* non-crystalline InGaZnO4 formed by cooling at 3 kelvin per picosecond, O atom (bonded to 2 In and 1 Ga; 2.57 Å from the defect) at interstitial H (charge +1; as a hydroxyl; nearest metals Zn at 2.4 Å, In at 2.6 Å, In at 2.7 Å, Zn at 2.9 Å and Zn at 3.0 Å): r2SCAN meta-GGA (remark: such values missed their lab check; a learned potential made the glass) C_Q(¹⁷O) 5.73 MHz, asymmetry parameter η of the electric field gradient tensor 0.15